DFT results

- Fe2CoPt2Ni3 in Pmmm, -2.25% uniaxial strain parallel to [100]: GGA-PBEsol density of states N(E) averaged over approximately EF ± 0.2 eV 0.691 states/eV per atom, spin polarization P close to the Fermi level -42.27 %, highest spin moment of any atom 2.907 μB, strain energy 3.853 meV per atom, axial stress under uniaxial loading (tensile positive) -4.183 GPa
- Ti2Co3NiSiGe3 in P1: r2SCAN+SOC density of states N(E) averaged over approximately EF ± 0.2 eV 0.698 states/eV per atom